Within DFT-PBE, Au6In4SnBi (C2/m) (-1.2% biaxial strain in the (010) plane) is found to have a d_max from Au to its first coordination shell of 3.215 Å and a strain perpendicular to the (010) plane of 1.272 %.
Within DFT-PBE, Na4Au2SbAs (Amm2) ((100) plane strained biaxially by +0.75%) is found to have a d_max from Au to its first coordination shell of 2.975 Å and a strain perpendicular to the (100) plane of -0.594 %.
AuSn2Sb2 (Aea2) (-1% biaxial strain in the (001) plane) was studied in DFT-PBEsol, where its d_max from Au to its first coordination shell equals 2.913 Å and its strain perpendicular to the (001) plane equals 1.241 %.
Li12Au4SO11 (Amm2) (uniaxial strain ε = +1.5% along [010]) was studied in DFT-PBEsol, where its d_max from Au to its first coordination shell equals 2.239 Å and its average lateral strain equals -0.436 %.